Simulation summary

MACE-MPA-0 (machine-learned potential) run on Al2GeO5 in Cmcm finished: lowest optical phonon at the zone centre (negative if imaginary) = 149.6 cm⁻¹
MACE-MPA-0 (machine-learned potential) run on Rb3Cr3Se2S4 in P1 finished: bulk modulus = 51 GPa
HISS+SOC run on CdSn2Se2Te in P3m1, +3% equibiaxial strain in (0001) finished: calculated smallest direct gap = 0.524 eV, energy relative to the unstrained cell = 12.80 meV/atom, mean in-plane stress, positive in tension = 2.360 GPa
MS2 run on CsCl-type PdLi finished: density of states within about 0.2 eV of the Fermi level = 0.381 states/eV per atom, mean Fermi velocity = 7.416 10⁵ m/s
DFT (r2SCAN) run on ordered In0.5Ga0.5Y2Sb3 in Cm finished: energy of formation = -0.7 eV/atom
LAK run on cubic perovskite BaMoO3 in Pm-3m finished: volume = 14 Å³/atom
HSE12s run on Pt3Pd6TlCd2 in C2/m finished: density of states within about 0.4 eV of the Fermi level = 0.487 states/eV per atom
DFT (r2SCAN) run on iron monoaluminide (FeAl) in Imma, P = 4 GPa (remark: doubtful: the cells may differ in a second way, such as a distortion that only some of them made, so their differences needn't come from the stated change) finished: lowest optical phonon at the zone centre (negative if imaginary) = 102.1 cm⁻¹
hybrid DFT (HSE06) run on CsCu2BiCl6 in R-3 finished: calculated band gap = 3.5 eV
MACE-MPA-0 (machine-learned potential) run on Ag2HgGeS2TeSe in P1 (remark: without LO-TO splitting) finished: top optical phonon = 308 cm-1
DFT (r2SCAN) run on CsH2As in C2 finished: density = 3.631 g/cm³, mean distance to the nearest neighbour = 2.000 Å, lattice constant a = 6.265 Å, lattice constant b = 6.036 Å, lattice constant c = 5.075 Å, β of the conventional cell = 90.03 °
AM05 run on NiAs-type magnesium telluride, +1.5% biaxial (0001) strain at constant perpendicular cell length finished: energy relative to the unstrained cell = 4.042 meV/atom, mean in-plane stress, positive in tension = 1.633 GPa
DFT (r2SCAN) run on SrPt3Al2 in P6/mmm (remark: without LO-TO splitting) finished: top optical phonon = 372 cm-1
hybrid DFT (HSE06) run on TaTiFe4 in F-43m (remark: doubtful: it includes the strain energy of another functional's geometry) finished: energy of formation = 0.0 eV/atom
DFT (LDA) run on ordered TaAs0.5P1.5 in P1 finished: volume = 16 Å³/atom
DFT (r2SCAN) run on 4H-germanium, +2.4% equibiaxial strain in (11-20) finished: lowest optical phonon at the zone centre (negative if imaginary) = 52.31 cm⁻¹